{"compound": "amorphous indium gallium zinc oxide with an atomic ratio of In:Ga:Zn = 1:3:6", "system": "Ga atom (with a share of the trapped electrons; neighbours O at 1.88, 1.94, 1.98 and 2.15 Å; nearest metal In at 2.59 Å; 2.0 Å from the defect) at an O vacancy holding one H (charge -1; as H on metal; the missing O was bonded to 1 In, 1 Ga and 2 Zn; nearest metals Zn at 1.9 Å, Zn at 2.0 Å, Ga at 2.0 Å, In at 2.2 Å and Zn at 2.8 Å)", "method": "r2SCAN meta-GGA", "remark": "such values missed their lab check; a learned potential made the glass; it may ionize in a larger cell; metals trap two of the electrons, and in HSE06 such forms are almost never as stable as charge +1", "quadrupole coupling C_Q of ⁷¹Ga [MHz]": -11.1, "field-gradient asymmetry η": 0.53}
{"compound": "MgO", "space_group": "Fm-3m", "system": "Li on Mg's site next to N on O's site, charge +3, spin 1/2, about Cs symmetry, nucleus: Mg with 6 O at 2.03 to 2.38 Å, 3.3 Å from the atom with the most spin, mean of 2 alike", "method": "HSE06 hybrid DFT", "quadrupole coupling eQVzz/h of ²⁵Mg [MHz]": 7.69, "field-gradient asymmetry η": 0.10, "net spin on the atom (in its Voronoi cell) [electrons]": 0.003}
{"compound": "clean bixbyite In₂O₃(111) surface", "system": "surface O atom (bonded to 2 In, and to Mo of the adsorbate; 0.3 Å above the adsorbate-free surface's top heavy atom) beside intact adsorbed MoF6, coverage 0.56 per nm²", "method": "PBEsol ΔSCF on r2SCAN+rVV10 geometries", "remark": "its lab check passed, but had no case like this; partly dissociated, with a bond stretched by over 18%; at best metastable, as a reacted form is lower; a bond of the surface opens", "core-level O 1s binding energy (from the vacuum level of the adsorbate-free surface, calibrated to one measured line) [eV]": 536.24, "core-level O 1s binding-energy shift (relative to the substrate's own line) [eV]": 1.13}
{"compound": "amorphous In-Ga oxide (In:Ga = 2:1)", "system": "O atom (bonded to 2 In and 2 Ga at 1.88 to 2.27 Å), defect-free, quenched sample 5", "method": "r2SCAN with semicore states", "remark": "such values missed their lab check; a learned potential made the glass", "quadrupole coupling C_Q of ¹⁷O [MHz]": 1.56}
{"compound": "first transition state in the aqueous cleavage of the Sn-O bond of Sn(CH3)2(OH)-OSn(OH)2CH3 (a cluster model of a tin-oxo resist) by H2O2 (keeping its O-O bond)", "system": "3 further explicit waters, etchant at 1 mol/L, a path on which the metal first binds the new group; at this point: Sn-O forms and H transfer", "method": "ωB97M-V/SMD//B3LYP-D4", "Sn-O Wiberg bond order (bond to the leaving group)": 0.44, "intrinsic atomic orbital charge on the central Sn [e]": 1.72, "intrinsic atomic orbital charge on the leaving O [e]": -0.85, "Sn-O Wiberg bond order (forming bond)": 0.24}
{"compound": "(2×1)-reconstructed Si₀.₅Ge₀.₅(100) surface with one H bonded to each dimer atom and 2.4 HCl per nm² added afterward", "system": "recoil ejection of H from the surface, kick along the outward normal to the H atom, which has 1 H-Ge bond to the surface and lies 1.84 Å below the highest atom, 1.22 nm² cell at 0 K", "method": "r2SCAN meta-GGA", "remark": "not checked against measurements", "frozen-atom removal energy (to take neutral H far away with every atom frozen) [eV]": 3.17}
{"compound": "CuAu-I ordered InGaAs2", "space_group": "P-4m2", "system": "Sn on In's site next to a vacancy of In, In and Ga in alternate (001) planes (the real alloy is mostly random), charge -2, atom: Sn with 4 As at 2.61 to 2.65 Å, part of the defect", "method": "HSE06 ΔSCF on r2SCAN geometries", "remark": "such values missed their lab check, which had only other elements; one k-point can split like atoms by about 0.3 eV", "core-level Sn 3d binding-energy shift (relative to Sn on In's site at charge +1) [eV]": -0.78}
{"compound": "product complex (PC) for the ligand exchange VCl₄(g) + AlI₃(g) → VCl₃I(g) + AlClI₂(g)", "system": "doublet", "method": "PW6B95-D3(BJ)//ωB97X-D3(BJ)", "remark": "not checked against measurements", "enthalpy at 298 K relative to the separated reactants [kJ/mol]": -70.3}
{"compound": "beta-Si3N4", "space_group": "P63/m", "system": "Hf on Si's site next to interstitial O, net spin 1 μB at charge -1 and 0 μB at charge -2, in a metastable form at charge -1", "method": "HSE06 hybrid DFT", "remark": "one charge is never the lowest (negative U); such energies were too low in their lab check", "vertical emission energy if radiative (electron capture at charge -1) [eV]": 2.94, "vertical photoionization energy (electron release from charge -2) [eV]": 4.78, "vertical emission energy if radiative (hole capture at charge -2) [eV]": 0.99, "vertical photoionization energy (hole release from charge -1) [eV]": 2.82}
{"compound": "the aqueous reaction Si(OH)(CH3)(OSiH3)2 + H3PO4 → CH4 + Si(OH)(OSiH3)2(OP(O)(OH)2)", "system": "undissociated molecules at 1 mol/L in pure water, no explicit solvent", "method": "ωB97M-V/C-PCM//B3LYP-D4", "remark": "checked against only a few measurements", "Gibbs energy of reaction at 25 °C [kJ/mol]": -96.9}
{"compound": "monoclinic hafnium(IV) oxide", "space_group": "P2₁/c", "system": "S–Sn defect pair (S_O–Sn_Hf), charge -1, spin 1/2, on the O site with 3 Hf at a mean 2.08 Å, about C1 symmetry, nucleus: O with 3 Hf at 2.07 to 2.12 Å, 5.01 Å from the atom with the most spin", "method": "HSE06 hybrid DFT", "remark": "this charge is never the stable one", "isotropic ¹⁷O hyperfine coupling a [MHz]": -11.4, "axial ¹⁷O hyperfine coupling b (A∥ = a + 2b) [MHz]": -3.50, "net spin on the atom (in its Voronoi cell) [electrons]": 0.026, "net s spin on the atom (in its PAW sphere) [electrons]": 0.001, "net p spin on the atom (in its PAW sphere) [electrons]": 0.016}
{"compound": "gas-phase dissociative ionization e⁻ + P(NEtMe)2(OH) → P(NEtMe)(OH)⁺ + NEtMe + 2 e⁻", "method": "PBE0-D3(BJ)//ωB97X-D3(BJ)", "remark": "not checked against measurements", "thermochemical threshold energy at 0 K [eV]": 8.82}
{"compound": "dissociation AlH(Me-amd)* → AlH* + Me-amd* on the Co(0001) surface", "system": "Me-amd: N,N'-dimethylacetamidinate", "method": "RPBE//rev-vdW-DF2", "activation barrier from the adsorbed reactant [eV]": 2.10}
{"compound": "amorphous indium gallium zinc oxide with an atomic ratio of In:Ga:Zn = 2:1:3", "system": "Zn atom (bonded to 5 O; 3.51 Å from the defect) at an O vacancy (charge 0; the missing O was bonded to 2 In and 1 Zn; nearest metals In at 1.7 Å, In at 2.2 Å, Zn at 2.4 Å, In at 3.0 Å and In at 3.1 Å)", "method": "r2SCAN meta-GGA", "remark": "not checked against measurements; a learned potential made the glass; with the core hole its sign may differ", "initial-state Zn 1s binding-energy shift (relative to its element's mean in the defect-free film) [eV]": -0.52, "initial-state Zn 1s binding-energy shift (relative to the same atom without the defect) [eV]": 0.06}
{"compound": "MoN", "space_group": "Pnma", "system": "Cr on Mo's site", "method": "RPBE on r2SCAN geometries", "remark": "not checked against measurements; the perfect host can distort, which makes this less sure", "solution energy (against bulk Cr and bulk Mo) [eV]": 0.08}
{"compound": "scandium trialuminide", "space_group": "Pm3̄m", "system": "randomly placed Ag atoms on Al sites, 2.9 per 100 lattice sites, or 4% of the Al sites", "method": "DFT (PBEsol)", "typical distance from Ag to the nearest Ag [Å]": 5.20, "typical distance from Ag to the nearest Sc [Å]": 2.94, "typical distance from Ag to the nearest Al [Å]": 2.84, "typical distance from Sc to the nearest Sc [Å]": 4.02, "typical distance from Sc to the nearest Al [Å]": 2.87, "typical distance from Al to the nearest Al [Å]": 2.87}
{"compound": "amorphous indium gallium zinc oxide with an atomic ratio of In:Ga:Zn = 1:1:2", "system": "O atom (neighbours Ga at 1.85 Å (which has 4 O), Zn at 1.92 Å (5 O), In at 2.04 Å (5 O); 3.28 Å from the defect) at an O vacancy (charge 0; the missing O was bonded to 1 In, 1 Ga and 2 Zn; nearest metals Ga at 1.6 Å, In at 1.6 Å, Zn at 2.7 Å, Zn at 2.9 Å and Ga at 3.1 Å)", "method": "r2SCAN with a full core hole", "remark": "such values missed their lab check; a learned potential made the glass", "shift of the onset of the O K-edge absorption (relative to the same atom without the defect) [eV]": -0.11, "shift of the centroid of the O K-edge absorption (relative to the same atom without the defect) [eV]": 0.37}
{"compound": "titanium(III) nitride", "space_group": "Fm3̄m", "system": "adsorbed atomic F on the (100) surface, unreconstructed, with the step along [010], on the vicinal (501) surface with terraces 10.5 Å wide, one F per 8.4 Å of step, with F at the step, bonded to 1 Ti of the step's edge", "method": "DFT (PBEsol)", "remark": "not checked against measurements; on a coarse k-mesh; may be a saddle", "energy above its best site at the step [eV]": 0.37}
{"compound": "zinc telluride", "space_group": "F4̄3m", "system": "Er atom occupying a Zn lattice site (Er_Zn)", "method": "HSE06 hybrid DFT", "remark": "the carriers may be the host's own; this method missed its lab check", "highest stable charge [e]": 1}
{"compound": "a-GaZnO (Ga:Zn = 1:5)", "system": "O atom (bonded to 1 Ga and 3 Zn; 3.26 Å from the defect) at interstitial H (charge +1; as a hydroxyl; nearest metals Zn at 2.4 Å, Ga at 2.5 Å, Zn at 2.6 Å, Ga at 2.6 Å and Zn at 2.8 Å)", "method": "r2SCAN meta-GGA", "remark": "such values missed their lab check; a learned potential made the glass", "quadrupole coupling C_Q of ¹⁷O [MHz]": 2.57, "field-gradient asymmetry η": 0.56}
{"compound": "Al-V co-doped m-HfO₂ (P21/c), 9.38 cat% Al and 9.38 cat% V", "system": "stress-free, one quasi-random Hf26Al3V3O64 cell", "method": "r2SCAN+rVV10", "mean static permittivity (at fixed strain)": 19.9, "lowest principal static permittivity (at fixed strain)": 15.5, "middle principal static permittivity (at fixed strain)": 21.1, "highest principal static permittivity (at fixed strain)": 23.1}
{"compound": "hydroxylated α-Al2O3(0001), with 15.3 bridging OH per nm²", "system": "Al atom (in C4H13AlN; bonded to 2 H and N, and to 2 O of the surface) of the adsorbed product of the step O-H* + AlH3(NEtMe2) → O-AlH2(NEtMe2)* + H2, coverage 0.73 per nm²", "method": "r2SCAN+rVV10", "remark": "the product may have lower forms", "shortest bond length Al-H [Å]": 1.62, "longest bond length Al-H [Å]": 1.63, "bond length Al-N [Å]": 2.18, "shortest bond length Al-O (to the surface) [Å]": 1.79, "longest bond length Al-O (to the surface) [Å]": 2.02, "height above the adsorbate-free surface's top heavy atom [Å]": 1.5}
{"compound": "F_O in amorphous In-Ga oxide (In:Ga = 1:2)", "system": "at an O site originally bonded to Ga at 1.87 Å, Ga at 1.88 Å, Ga at 2.04 Å, Fermi level at the conduction band minimum, against ½F2 and ½O2", "method": "HSE06 (relaxed in HSE06)", "remark": "a learned potential made the glass; not checked against measurements; one site in one model; includes a lasting rearrangement of the glass", "formation energy (charge +1) [eV]": -0.14}
{"compound": "reaction intermediate of W(CO)₅ + PH₃ → WH(PH₂)(CO)₅ (oxidative addition, gas phase)", "system": "singlet, with both the old and the new bonds", "method": "ωB97M-V//ωB97X-D3(BJ)", "remark": "not checked against measurements", "enthalpy at 298 K relative to the separated reactants [kJ/mol]": -74.3}
{"compound": "substitution of CHO₂⁻ for H₂O in aqueous [Ce(H₂O)₈]³⁺ to form [Ce(CHO₂)(H₂O)₇]²⁺", "system": "ligand, in any protonation state: formate", "method": "ωB97M-V/SMD//B3LYP-D4 with no outer waters", "remark": "this method missed its lab check; the method's mean absolute error on like measurements is 9.3 log units", "log10 of the binding constant at 25 °C": 5.9, "standard Gibbs energy of reaction at 25 °C [kJ/mol]": -33.5}
{"compound": "4H-carborundum", "space_group": "P6₃mc", "system": "F–Sc defect pair (F_C–Sc_Si), 4H polytype, charge +1, spin 1/2, on the hexagonal site of C and the quasi-cubic site of Si, about Cs symmetry, nucleus: C with 4 Si at 1.85 to 1.91 Å and 1 Sc at 2.94 Å, 1.85 Å from the atom with the most spin", "method": "HSE06 hybrid DFT", "principal ¹³C hyperfine value (smallest in size) [MHz]": 21.0, "principal ¹³C hyperfine value (middle in size) [MHz]": 21.5, "principal ¹³C hyperfine value (largest in size) [MHz]": 43.0, "core-polarization part of the isotropic ¹³C hyperfine coupling [MHz]": -6.56}
{"compound": "amorphous ZrO2", "system": "reaction Zr-O + HBr → Zr-Br + H-O of one molecule with one Zr-O bond, at one 1.96 Å bond picked for a low transition state, with the attacked Zr bonded to 6 O, and the leaving O to 2 Zr at an angle of 146° to the bond", "method": "rev-vdW-DF2 on r2SCAN+rVV10 geometries", "remark": "the same calculation in r2SCAN+rVV10 missed its lab check on reaction energies; a learned potential made the glass; other bonds change too; the search is unsure in glasses with a metal", "reaction energy (from the free gas and the empty glass, negative if favourable) [eV]": 0.22}
{"compound": "InAlP2", "space_group": "P-4m2", "system": "K on Al's site", "method": "HSE06 hybrid DFT", "remark": "a further charge may be stable", "highest stable charge [e]": 1, "lowest stable charge [e]": -2}
{"compound": "surface reaction SiBr₃CH₃* → SiBr₃* + CH₃* on the Si termination of HfSi(210) indexed with b < c < a", "method": "harmonic transition-state theory on optB88-vdW//rev-vdW-DF2", "remark": "the same calculation in rev-vdW-DF2 missed its lab check on barriers; the path may rise further; only an estimate, as no saddle converged; further bonds break past the saddle", "log10 of the forward rate constant in s⁻¹ (200 °C)": 11.2, "log10 of the forward rate constant in s⁻¹ (300 °C)": 11.4, "log10 of the forward rate constant in s⁻¹ (400 °C)": 11.5, "log10 of the backward rate constant in s⁻¹ (300 °C, per site at unit coverages)": 4.3, "log10 of the reaction probability per collision from the gas (300 °C)": 0.0}
{"compound": "dititanium nitride", "space_group": "P4₂/mnm", "system": "anti-rutile-type structure, in tension along [100], other stresses relaxed", "method": "RPBE", "remark": "the same calculation in r2SCAN missed its lab check", "ideal tensile strength (first peak of the true stress) [GPa]": 25.5}
{"compound": "reaction Ni(tmeda)Cl2* → NiCl2* + tmeda* on Al/Ni-terminated NiAl(110) precovered with 6.1 Cl per nm²", "system": "1.64 nm² cell, tmeda: tetramethylethylenediamine", "method": "harmonic transition-state theory on r2SCAN+rVV10//rev-vdW-DF2", "remark": "the same calculation in rev-vdW-DF2 missed its lab check on clean surfaces' barriers; the barrier may be too high, as the path starts above the reactants' lowest state; the search may have missed a lower arrangement of the layer; the path may rise further; only an estimate, as no saddle converged; may be too fast, as any rise to the separated fragments isn't counted; may be bound too weakly, as this method favours another spin", "log10 of the forward rate constant in s⁻¹ (200 °C)": 7.1, "log10 of the forward rate constant in s⁻¹ (300 °C)": 8.0, "log10 of the forward rate constant in s⁻¹ (400 °C)": 8.7}
{"compound": "Ir(111)-(2×2) with 0.25 ML of O in fcc sites", "system": "Cl atom (bonded to Si) of intact adsorbed SiCl2, coverage 0.98 per nm²", "method": "RPBE ΔSCF on r2SCAN+rVV10 geometries", "remark": "not checked against measurements; a bond of the surface opens", "core-level Cl 2p3/2 binding-energy shift (relative to Cl bonded to Si in gaseous SiCl2, after adding the adsorbate-free surface's work function) [eV]": -1.74}